compound & symmetry & theory & result \\
\hline
Ba2MgZn4Si3 & P-4m2 & r2SCAN & partial DOS of Ba 5d states at EF per eV and Ba atom 0.39; partial DOS of Zn 3d states at EF per eV and Zn atom 0.009; partial DOS of Si 3p states at EF per eV and Si atom 0.27 \\
Ta3RhPt2 & P4/mmm & r2SCAN & partial DOS of Ta 5d states at EF per eV and Ta atom 0.85; partial DOS of Rh 4d states at EF per eV and Rh atom 0.30; partial DOS of Pt 5d states at EF per eV and Pt atom 0.22 \\
Ga7Al2 & P-31m & r2SCAN & partial DOS of Ga 4s states at EF per eV and Ga atom 0.12; partial DOS of Ga 4p states at EF per eV and Ga atom 0.23; partial DOS of Al 3p states at EF per eV and Al atom 0.22 \\
Ba3PtP & P21/c & r2SCAN+rVV10 & partial DOS of Ba 5d states at EF per eV and Ba atom 0.43; partial DOS of Pt 5d states at EF per eV and Pt atom 0.063; partial DOS of P 3p states at EF per eV and P atom 0.20 \\
YSc2Ga9 & P4/mmm & r2SCAN & partial DOS of Y 4d states at EF per eV and Y atom 0.43; partial DOS of Sc 3d states at EF per eV and Sc atom 0.55; partial DOS of Ga 4s states at EF per eV and Ga atom 0.12; partial DOS of Ga 4p states at EF per eV and Ga atom 0.24 \\
Mg3Pd7 & C2/m & r2SCAN & partial DOS of Pd 4d states at EF per eV and Pd atom 0.65 \\
Ca8Bi3Sb3 & C2 & r2SCAN+rVV10 & partial DOS of Ca 3d states at EF per eV and Ca atom 0.29; partial DOS of Bi 6s states at EF per eV and Bi atom 0.005; partial DOS of Bi 6p states at EF per eV and Bi atom 1.34; partial DOS of Sb 5s states at EF per eV and Sb atom 0.006; partial DOS of Sb 5p states at EF per eV and Sb atom 0.87 \\
hexagonal Bi2Ge2Te5 & - & r2SCAN+rVV10 & partial DOS of Bi 6s states at EF per eV and Bi atom 0.00; partial DOS of Bi 6p states at EF per eV and Bi atom 0.11; partial DOS of Ge 4s states at EF per eV and Ge atom 0.011; partial DOS of Ge 4p states at EF per eV and Ge atom 0.033; partial DOS of Te 5s states at EF per eV and Te atom 0.010; partial DOS of Te 5p states at EF per eV and Te atom 0.032 \\
Sc4GeSbTe2 & P2/m & r2SCAN & partial DOS of Te 5p states at EF per eV and Te atom 0.052 \\
Au3GaSb & P21/m & r2SCAN & partial DOS of Au 5d states at EF per eV and Au atom 0.088; partial DOS of Ga 4s states at EF per eV and Ga atom 0.11; partial DOS of Ga 4p states at EF per eV and Ga atom 0.37; partial DOS of Sb 5s states at EF per eV and Sb atom 0.039; partial DOS of Sb 5p states at EF per eV and Sb atom 0.53 \\
Dy6Ni2Sn & Immm & r2SCAN & partial DOS of Dy 5d states at EF per eV and Dy atom 0.87; partial DOS of Ni 3d states at EF per eV and Ni atom 0.40; partial DOS of Sn 5s states at EF per eV and Sn atom 0.035; partial DOS of Sn 5p states at EF per eV and Sn atom 0.27 \\
Ag6Au5Zn & Immm & r2SCAN & partial DOS of Ag 4d states at EF per eV and Ag atom 0.043; partial DOS of Au 5d states at EF per eV and Au atom 0.073; partial DOS of Zn 3d states at EF per eV and Zn atom 0.005 \\
YAm2O6 & Immm & r2SCAN & partial DOS of Y 4d states at EF per eV and Y atom 0.029; partial DOS of Am 6d states at EF per eV and Am atom 0.022; partial DOS of Am 5f states at EF per eV and Am atom 1.29; partial DOS of O 2p states at EF per eV and O atom 0.20 \\
NbNi14Si & P4/mmm & r2SCAN & partial DOS of Nb 4d states at EF per eV and Nb atom 0.38; partial DOS of Ni 3d states at EF per eV and Ni atom 1.14; partial DOS of Si 3p states at EF per eV and Si atom 0.19 \\
Ni2MnAl & P4/mmm & r2SCAN & partial DOS of Ni 3d states at EF per eV and Ni atom 0.32; partial DOS of Mn 3d states at EF per eV and Mn atom 0.20; partial DOS of Al 3p states at EF per eV and Al atom 0.25 \\
ThMgGe2 & I4/mmm & r2SCAN & partial DOS of Th 6d states at EF per eV and Th atom 0.089; partial DOS of Th 5f states at EF per eV and Th atom 0.064; partial DOS of Ge 4s states at EF per eV and Ge atom 0.008; partial DOS of Ge 4p states at EF per eV and Ge atom 0.081 \\
Ca3Zn3Ga8 & Immm & r2SCAN & partial DOS of Ca 3d states at EF per eV and Ca atom 0.28; partial DOS of Zn 3d states at EF per eV and Zn atom 0.011; partial DOS of Ga 4s states at EF per eV and Ga atom 0.060; partial DOS of Ga 4p states at EF per eV and Ga atom 0.22 \\
Y2Pt3GaSn4 & P-4m2 & r2SCAN & partial DOS of Y 4d states at EF per eV and Y atom 0.35; partial DOS of Pt 5d states at EF per eV and Pt atom 0.13; partial DOS of Ga 4s states at EF per eV and Ga atom 0.037; partial DOS of Ga 4p states at EF per eV and Ga atom 0.13; partial DOS of Sn 5s states at EF per eV and Sn atom 0.031; partial DOS of Sn 5p states at EF per eV and Sn atom 0.18 \\
ScZrIn3 & P21/c & r2SCAN & partial DOS of Sc 3d states at EF per eV and Sc atom 0.78; partial DOS of Zr 4d states at EF per eV and Zr atom 1.14; partial DOS of In 5s states at EF per eV and In atom 0.032; partial DOS of In 5p states at EF per eV and In atom 0.24 \\
cubic PdS2 & - & r2SCAN & partial DOS of Pd 4d states at EF per eV and Pd atom 0.78; partial DOS of S 3p states at EF per eV and S atom 0.46 \\
MgZrAl & P-62m & r2SCAN & partial DOS of Zr 4d states at EF per eV and Zr atom 1.30; partial DOS of Al 3p states at EF per eV and Al atom 0.18 \\
BaLa8Ir5 & C2/m & r2SCAN & partial DOS of Ba 5d states at EF per eV and Ba atom 1.08; partial DOS of La 5d states at EF per eV and La atom 0.71; partial DOS of La 4f states at EF per eV and La atom 0.061; partial DOS of Ir 5d states at EF per eV and Ir atom 0.12 \\
Mg2Ag4In3 & R-3m & r2SCAN & partial DOS of Ag 4d states at EF per eV and Ag atom 0.033; partial DOS of In 5s states at EF per eV and In atom 0.059; partial DOS of In 5p states at EF per eV and In atom 0.36 \\
SrSnSb2 & I4/mcm & r2SCAN+rVV10 & partial DOS of Sr 4d states at EF per eV and Sr atom 0.060; partial DOS of Sn 5s states at EF per eV and Sn atom 0.047; partial DOS of Sn 5p states at EF per eV and Sn atom 0.039; partial DOS of Sb 5s states at EF per eV and Sb atom 0.008; partial DOS of Sb 5p states at EF per eV and Sb atom 0.20 \\